Simulation summary

With r²SCAN, we obtain for the (010) face of AlGa2B3N6 (space group Cm, no. 8) (12.9 Å thick film) (remark: doubtful: the cells may differ in a second way, such as a distortion that only some of them made, so their differences needn't come from the stated change) a conduction band minimum below the vacuum level of 2.8 eV.

Calculations on a slab cut parallel to the (001) plane of HfO2 (thickness: approx. 8 Å) with HSE06@PBE yield a conduction band minimum below the vacuum level of 1.7 eV.

With WC, we obtain for a sheet of Bi2Te3 a conduction band minimum below the vacuum level of 4.4 eV.

With PBE+D3(BJ), we obtain for a sheet of 2H-SnS2 (space group P-3m1) (4 layers) a conduction band minimum below the vacuum level of 5.3 eV. When SnS2 (P-3m1) is measured, the electron affinity is 4.24 eV.

Calculations on the (11-20) face of ordered In0.5Ga0.5P (space group P3m1, no. 156) (4.0 Å thick film) with GGA-PBE yield a conduction band minimum below the vacuum level of 3.7 eV.

With HSE06@PBE, we obtain for a slab cut parallel to the (100) plane of Mg3H2Cl4 (thickness ≈ 7 Å, indices referred to the ordered cell) a conduction band minimum below the vacuum level of 2.6 eV.

With PBE0@PBE, we obtain for the (100) face of BaClBr (space group P4/nmm, no. 129) (12.3 Å thick film) a conduction band minimum below the vacuum level of 1.8 eV.

Calculations on the (010) surface of GaAlN2 (space group Cm) (4.8 Å film) with GGA-PBE yield a conduction band minimum below the vacuum level of 3.9 eV.

Calculations on a 2D slab of ordered GaTe0.5Se0.5 (space group P3m1, no. 156) (1-layer slab) with LDA (remark: doubtful) yield a conduction band minimum below the vacuum level of 4.2 eV.

Calculations on a sheet of SnPb3O4 (space group I4mm) (1 layer) with rev-vdW-DF2 (remark: doubtful) yield a conduction band minimum below the vacuum level of 2.8 eV.

With r²SCAN, we obtain for the (100) surface of Zn5S4Te (space group I-4m2) (7.8 Å film) a conduction band minimum below the vacuum level of 3.4 eV.

With GGA-PBE, we obtain for the (010) face of MgBe3O4 (space group Cm, no. 8) (4.3 Å thick film) a conduction band minimum below the vacuum level of 2.2 eV.